diamond-cubic Ge (space group Fd-3m), Ga on Ge's site next to interstitial F, at the measured lattice, charge 0, C1 but nearly Cs symmetry by RPBE -> defect bond length d_F-Ge from a single-k-point calculation in the 64-site supercell 1.905 Å